Simulation summary

With r2SCAN meta-GGA, we obtain for ThBrF3 in Pnma, orthorhombic a volume of 17 Å³/atom. Calculations on Ti2ZnC in P63/mmc, hexagonal with r2SCAN meta-GGA yield an interband ε2 (3 eV) of 13 and an interband ε2 (5 eV) of 9.8. Calculations on HgRuF6 in P-1 with r2SCAN meta-GGA yield an electrons per atom (filled shells, Hg 5d) of 9.9, a band centre from the valence band top (filled shells, Hg 5d) of -5.80 eV, an electrons per atom (filled shells, Ru 4d) of 5.5, a band centre from the valence band top (filled shells, Ru 4d) of -4.09 eV, an electrons per atom (filled shells, F 2p) of 5.6 and a band centre from the valence band top (filled shells, F 2p) of -4.97 eV. With r²SCAN+U+rVV10, we obtain for TlMoHCl6 in P1 a volume of 25 Å³/atom. Calculations on ordered Hf0.5Ti0.5Si2 in Amm2, orthorhombic with r2SCAN meta-GGA yield a states at Fermi level with spin-orbit coupling of 0.19 per eV per atom and a cohesive energy with spin-orbit coupling of 5.42 eV/atom. With r²SCAN+rVV10, we obtain for Sc5Te6 in C2/m, monoclinic a nearest neighbours (Sc–Te) of 2.90 Å. Calculations on CaZn2MnF8 in I-4, tetragonal with r²SCAN+U yield a quadrupole coupling size (Mn) of 0.172 MHz and a highest NQR line (Mn) of 0.052 MHz. With r2SCAN meta-GGA, we obtain for RhPd3Pt3 in R-3, rhombohedral a states at Fermi level with spin-orbit coupling of 1.22 per eV per atom.